crystal	space group	system	theory	remark	result
Hf₀.₅Zr₀.₅O₂ + 6.25 at.% Sc (cation basis), orthorhombic Pbca, antipolar, with 1.56% of O sites empty to balance the dopant charge	-	lattice-matched to the polar phase's (001) plane under -2% biaxial strain, own minimum-energy orientation, cation disorder from a single Hf₁₅Zr₁₅Sc₂O₆₃ SQS	r2SCAN+rVV10	not checked against measurements	pseudocubic short-axis length 4.939 Å; middle pseudocubic lattice parameter 5.136 Å; longest edge of the pseudocubic cell 5.244 Å
tetragonal GeO₂	-	Hᵢ, charge +1, atom: O with 1 H at 0.99 Å and 3 Ge at 2.01 to 2.06 Å, 1.0 Å from the defect	r2SCAN	-	ground-state Bader charge of O -1.30 e; change in O Bader charge relative to the perfect crystal -0.01 e
amorphous In-Ga-Zn oxide (In:Ga:Zn = 10:1:1)	-	O atom (neighbours In at 2.03 Å (which has 4 O), In at 2.15 Å (5 O), In at 2.36 Å (6 O); 1.37 Å from the defect) at an O vacancy (charge +2; the missing O was bonded to 3 In; nearest metals In at 2.1 Å, In at 2.3 Å, In at 2.5 Å, In at 2.9 Å and In at 3.4 Å)	r2SCAN ΔSCF	not checked against measurements; a learned potential made the glass; without the cell's charged background, about 0.2 eV higher per unit of positive charge	O 1s BE shift vs. mean O BE of the defect-free film 0.28 eV
amorphous InGaZnO4	-	H atom (of a hydroxyl; nearest O at 1.042 and 1.43 Å; its O has Ga at 1.84 Å (which has 4 O), In at 2.12 Å (5 O)) at interstitial H (charge +1; as a hydroxyl; nearest metals Ga at 2.3 Å, In at 2.7 Å, In at 2.8 Å, Ga at 2.8 Å and In at 3.0 Å)	r2SCAN	such values missed their lab check, which had only other elements; a learned potential made the glass	²H C_Q 0.117 MHz; quadrupolar asymmetry parameter ηQ 0.15
diamond cubic Si	Fd3̄m	Al_Si–Cᵢ complex, charge 0, spin 1/2, about C2v symmetry, nucleus: Al with 1 C at 1.88 Å and 2 Si at 2.35 Å, part of the defect, 1.88 Å from the atom with the most spin	HSE06	-	e²qQ/h of ²⁷Al 36.4 MHz; electric field gradient asymmetry parameter 0.04; integrated spin magnetization in the atom's Voronoi volume 0.006 electrons; integrated s spin density inside the atomic PAW sphere -0.004 electrons; p contribution to the site's PAW-sphere spin magnetisation -0.006 electrons; integrated d spin density inside the atomic PAW sphere 0.011 electrons
amorphous SiO2 with 4.1 OH per nm²	-	H2 adsorbed on a full inhibitor layer of benzotriazole (bound by benzotriazole + OH* → C6H4N3* + H2O; 2.1 per nm²), 1.45 nm² cell, gas at 10 Pa	transition-state theory on ωB97M-V//r2SCAN+rVV10	r2SCAN+rVV10 missed its lab check on layers' densities and losses; one patch of a glass that a learned potential made; the slab has a lower form	log10 of the equilibrium fractional coverage by the intact molecule at 250 °C, ignoring reactions -6.9
an isolated pair of neutral Ca and Cd atoms	-	lowest electronic state found, spin-unrestricted	scalar-relativistic PBE0	unlike r2SCAN's	Nα − Nβ at R = 0.45 Å 2; Nα − Nβ at R = 2.4 Å 0.00
amorphous indium zinc oxide with an atomic In:Zn ratio of 1:2	-	In atom (neighbours O at 2.06, 2.07, 2.08 and 2.09 Å; H at 1.96 Å; nearest metal Zn at 2.85 Å; 1.96 Å from the defect) at interstitial H (charge 0; as H on metal; nearest metals Zn at 1.7 Å, In at 2.0 Å, Zn at 2.3 Å, In at 2.8 Å and In at 2.9 Å)	LAK on r2SCAN geometries	a learned potential made the glass; the structure isn't a minimum in HSE06; this form is never the stable one in HSE06	local s spin magnetization inside the PAW sphere -0.006 electrons; p spin population ρp inside the atom's PAW sphere 0.001 electrons; d contribution to the atomic spin moment inside the PAW sphere 0.019 electrons
H solute at the Cu Σ5(210)[001] STGB (fcc)	-	interstitial solute, 7.0×10¹⁴ atoms/cm²	r2SCAN + Landauer transport	this method missed its lab check on pure metals' clean boundaries	additional specific resistance due to the solute 0.151 fΩ m²; resistance-area product 0.293 fΩ m²; mean probability of electron backscattering at the interface 25.4 %; ballistic Landauer conductance per unit area 0.8642 ×10¹⁵ S/m²
gaseous Mo(OMe)3⁺	-	singlet, cation of: trimethoxomolybdenum	ωB97M-V//ωB97X-D3(BJ)	a ground state's spin is unsure	Eel(S = 1) − Eel(S = 0) 0.22 eV
amorphous HfO₂ with 6.7 OH groups/nm²	-	surface O atom (bonded to H and Hf, and to Mo of the adsorbate; 1.9 Å below the adsorbate-free surface's top heavy atom) beside intact adsorbed MoO2Cl2, surface concentration Γ = 0.84 nm⁻²	r2SCAN ΔSCF on r2SCAN+rVV10 geometries	its lab check passed, but had no case like this; one small patch, and a learned potential made the glass	BE(O 1s) relative to E_vac of the surface prior to adsorption (single-line experimental calibration) 536.34 eV; EB(O 1s) − EB(substrate O 1s) 1.99 eV; initial-state contribution to the O 1s core-level shift relative to the substrate peak 1.28 eV; final-state term of ΔEB(O 1s) relative to the substrate peak 0.71 eV
gaseous ZrCl(NH2)	-	name: amidochlorozirconium	B2GP-PLYP-D3(BJ)//ωB97X-D3(BJ)	not checked against measurements; a ground state's spin is unsure	vertical IE 6.77 eV; adiabatic ionization energy (AIE) 6.54 eV; vertical electron affinity 0.81 eV; adiabatic electron affinity (EA_a) 0.97 eV
conversion of one adsorbed C₂H₂ to 2 adsorbed CH species on Ru/Si-terminated, (110)-oriented RuSi with the CsCl crystal structure	-	-	RPBE//rev-vdW-DF2	-	activation barrier relative to the adsorbed reactant 1.32 eV; ETS relative to the gas-phase reactant 0.21 eV
bare RuAl(110)	-	C atom (in C4H11NSi; bonded to 3 H and C; C-C 1.52 Å) of reacted SiH3(NEt2) (split into C4H11NSi (on Al and Ru) and 2 × H (on Ru)), coverage 1.00 per nm²	r2SCAN ΔSCF on r2SCAN+rVV10 geometries	its lab check passed, but had no case like this; other products may be lower; the hole is probably overscreened in this small cell; a charge-transfer final state, so the main line may lie higher	C 1s binding energy (referenced to the Fermi level, calibrated to one measured line) 285.29 eV
6.25 cat.% Al-doped tetragonal (P42/nmc) HfO₂ with charge-compensating vacancies on 1.56% of the oxygen sites and the dopants filling consecutive cation planes perpendicular to the c axis of the polar phase	-	σ = 0, Hf₃₀Al₂O₆₃ supercell	PBEsol	not checked against measurements; the tetragonal cell is distorted, and is tetragonal only on average	pseudocubic short-axis length 5.042 Å; middle pseudocubic lattice parameter 5.065 Å; longest edge of the pseudocubic cell 5.147 Å
lithium–cadmium neutral-atom pair in isolation	-	lowest electronic state found, unrestricted calculation	scalar-relativistic r2SCAN	-	Nα − Nβ at R = 0.35 Å 1; Nα − Nβ at R = 0.4 Å 1; Nα − Nβ at R = 0.45 Å 1; Nα − Nβ at R = 0.5 Å 1; Nα − Nβ at R = 0.6 Å 1; Nα − Nβ at R = 0.7 Å 1
wurtzite BeO	P63mc	Cu on Be's site	DD-RSH-CAM	the carriers may be the host's own; a charge may not be stable; this method missed its lab check	max. stable charge state q 2 e
TiAl3	I4/mmm	interstitial F, under 1 bar of F2, if no compound forms	r2SCAN	not checked against measurements; beyond the dilute limit, so only a formal value	log10 of the equilibrium concentration of dissolved F in atoms per host atom at 100 °C 15.2; log10 of the equilibrium concentration of dissolved F in atoms per host atom at 400 °C 6.7; log10 of the equilibrium concentration of dissolved F in atoms per host atom at 800 °C 2.8
an isolated pair of neutral O and Pb atoms	-	lowest electronic state found, relative to the separate atoms	scalar-relativistic r2SCAN	not checked against measurements; lacks spin-orbit coupling, which matters here	interaction energy at a separation of 0.9 Å 126.3 eV; interaction energy at a separation of 1 Å 79.01 eV; interaction energy at a separation of 1.1 Å 48.39 eV; interaction energy at a separation of 1.2 Å 27.78 eV; interaction energy at a separation of 1.3 Å 14.42 eV; interaction energy at a separation of 1.4 Å 5.974 eV
sapphire (Al₂O₃)	-	C_Al–Ga_Al complex, charge +1, C1 symmetry, atom: the defect's C, with 3 O as neighbours	r2SCAN	-	single-atom spring constant k_max along the stiffest direction with all other atoms clamped 67.8 eV/Å²; intermediate principal value of the onsite force-constant tensor Φii (all other atoms clamped) 66.5 eV/Å²; lowest eigenvalue of the single-atom Hessian (all other atoms frozen) 22.8 eV/Å²
4H-SiC	P6₃mc	Se_C, at a hexagonal (h) C lattice site, total spin moment 1 μB in the +1 charge state and 0 μB in the 0 charge state	r2SCAN + one-dimensional multiphonon theory with HSE06 coupling	near or past the s-wave limit, so it only shows fast capture; such values missed their lab check badly, and real capture can be far faster	direct nonradiative multiphonon electron capture cross section at T = 300 K, initial charge state +1 3.3e-13 cm²
AlN (wurtzite), Ca content 8.33% and Ta content 4.17% of cation sites	-	cell relaxed to zero stress, single Al₄₂Ca₄Ta₂N₄₈ SQS, all units switched together via the layered hexagonal phase	PBEsol	the same calculation in r2SCAN+rVV10 missed its lab check; real films switch at far lower fields	intrinsic switching field from the maximum slope of the energy path, forward 20.7 MV/cm; theoretical intrinsic coercivity from the steepest slope of the polarization-reversal path, backward 21.0 MV/cm
H⁻ + WHF₂⁺ ion-pair channel of gas-phase WH₂F₂ under electron impact	-	-	PBE0-D3(BJ)//ωB97X-D3(BJ)	not checked against measurements; a ground state's spin is unsure	thermodynamic energy threshold E_thr at 0 K 10.52 eV
In₄AsP₃	P4̄3m	Fᵢ, alloy with ordered site occupancies, growth conditions best suited to forming the defect, μ_F − μ_F(elemental) = -3.55 eV	r2SCAN+rVV10 with HSE06 band edges	a lower state may be missing; not checked against measurements	E_form at the VBM (q = +1) 1.31 eV; E_form at the VBM (q = -1) 1.33 eV; defect formation energy at mid-gap 0.76 eV